Simulation summary

| Crystal | Space group | Case | Method | Remark | Result |
|---|---|---|---|---|---|
| CsKNaI₃ | C2/m | - | DFT (PBEsol) | - | hole mass (harmonic mean over directions) 1.061 m_e; energy of mixing from CsK2I3 and CsNa2I3 in the P-3m1 structure 9.433 meV/atom |
| Ag₂TlInS₄ | I4̄ | - | hybrid DFT (HSE06) | - | hole mass (harmonic mean over directions) 0.331 m_e; energy of mixing from AgInS2 and AgTlS2 in the I-42d structure 0.843 meV/atom |
| InAl₃AsSb₃ | Cm | - | optPBE-vdW | - | hole mass (harmonic mean over directions) 0.137 m_e |
| HfZrMo₂O₁₀ | P1̄ | - | DFT (PBEsol) | doubtful: it relaxed to a cell whose proportions differ from the given one's by over 8% | hole mass (harmonic mean over directions) 0.621 m_e; shear modulus (Hill average) 21.72 GPa; Young's modulus (Hill average) 54.65 GPa; highest zone-centre vibration of the computed cell 965.2 cm⁻¹; energy of mixing from ZrMoO5 and HfMoO5 in the C2/c structure -0.395 meV/atom; Poisson's ratio (Hill average) 0.258 |
| Pb₂HgS₂I₂ | C2/m | - | TM | - | hole mass (harmonic mean over directions) 6.934 m_e |
| In₂Ga₂SSe₃ | Pm | - | rev-vdW-DF2 | - | hole mass (harmonic mean over directions) 0.169 m_e |
| PtTeCl₂ | P1̄ | - | rev-vdW-DF2 | doubtful | hole mass (harmonic mean over directions) 0.782 m_e |
| Li₄MgZnCd₂As₄ | I4̄2m | - | DFT (PBEsol) | - | hole mass (harmonic mean over directions) 0.118 m_e; shear modulus (Hill average) 35.84 GPa; Young's modulus (Hill average) 87.84 GPa; highest zone-centre vibration of the computed cell 353.4 cm⁻¹; energy of mixing from Li2MgCdAs2 and Li2ZnCdAs2 in the P-4m2 structure 1.869 meV/atom; Poisson's ratio (Hill average) 0.226 |
| orthorhombic perovskite KNbO₃ | - | - | DFT (r2SCAN) | doubtful | hole mass (harmonic mean over directions) 1.591 m_e |
| ZrTeS₄ | C2/m | 2D sheet, 3-layer slab | DFT (LDA) | - | hole mass (harmonic mean over directions) 0.201 m_e |
| YBiO4 | I41/amd | - | hybrid DFT (HSE06) | - | hole mass (harmonic mean over directions) 0.910 m_e |
| Ag₂Cr₂SiS₆ | C2/m | - | DFT (r2SCAN) | not the ground state | hole mass (harmonic mean over directions) 1.206 m_e; largest spin moment on one atom 2.853 μB |